With MACE-MPA-0 (machine-learned potential), we obtain for rhombohedral O3SiSn [No. 148] a formation energy of -2.3 eV/atom.

With rev-vdW-DF2, we obtain for orthorhombic ClIn2N [No. 31] a formation energy of -0.2 eV/atom.

Calculations on tetragonal Ba2LaNa3O6 [No. 123] with DFT-PBEsol yield a formation energy of -1.9 eV/atom.

Calculations on hexagonal C2TaV [No. 187] with DFT-PBE yield a formation energy of -0.4 eV/atom.

With DFT-PBEsol, we obtain for xenotime yttrium orthophosphate [No. 141] a formation energy of -3.2 eV/atom.

Calculations on trigonal Cd2HgS4Zn [No. 156] (P3m1-type order, 30% pairs of dissimilar atoms) with DFT-PBE (remark: doubtful: it includes the strain energy of another functional's geometry) yield a formation energy of -0.5 eV/atom.

With DFT-PBEsol, we obtain for ThCo2H2 [P6/mmm] a formation energy of -0.3 eV/atom.

With DFT-PBE, we obtain for orthorhombic AlNi2Sr2 [No. 43] a formation energy of -0.2 eV/atom.